{"compound": "VGeO4", "space_group": "I4_1md", "method": "PBEsol+DMFT", "largest long-lived d-shell local moment in the paramagnetic state [μB]": 1.011, "largest instantaneous d-shell magnetic moment [μB]": 1.548}
{"compound": "ZrVCrN3", "space_group": "P3m1", "method": "GGA-PBEsol", "D(E) averaged from about 0.2 eV below to about 0.2 eV above EF [states/eV per atom]": 0.475, "spin polarization near EF [%]": -3.44, "largest local magnetic moment (spin contribution) [μB]": 2.239, "MCA energy (positive for easy-axis anisotropy) [meV/atom]": 0.000, "E_MCA/V (easy axis positive) [MJ/m³]": -0.002, "μ_orb of the most magnetic element [μB]": -0.024}
{"compound": "Hf2SnBaO6", "space_group": "Fm-3m", "method": "GGA-PBEsol", "electron effective mass [m0]": 0.35}
{"compound": "tetraphosphorus triselenide (P4Se3)", "space_group": "R-3m", "method": "rev-vdW-DF2", "remark": "doubtful: it relaxed to a cell whose proportions differ from the given one's by over 8%", "formation energy per atom [eV atom⁻¹]": 0.08}
{"compound": "ordered GaAs0.2Sb0.8", "space_group": "I-4", "system": "ε_biax = +0.75% in the (110) plane", "method": "HSE", "cell volume per atom [Å³ per atom]": 27.9}
{"compound": "In5CuCo4", "space_group": "P4/mmm", "method": "optB86b-vdW", "D(E) averaged from about 0.2 eV below to about 0.2 eV above EF [states/eV per atom]": 0.566, "spin polarization near EF [%]": 19.32, "largest local magnetic moment (spin contribution) [μB]": 0.529}
{"compound": "Al2NiCo3", "space_group": "Cm", "system": "+1.6% biaxial (100) strain at constant perpendicular cell length", "method": "r²SCAN", "magnetization M [Bohr magnetons per atom]": 0.85}
{"compound": "MgRaSbH", "space_group": "P3m1", "method": "r²SCAN", "mass density [g/cm^3]": 5.655, "mean nearest-neighbour (NN) spacing [Å]": 2.363, "unit cell dimension a [Å]": 4.815, "c-axis length [Å]": 5.457, "avg. NN distance at the Sb site (3 neighbors) [Å]": 2.829}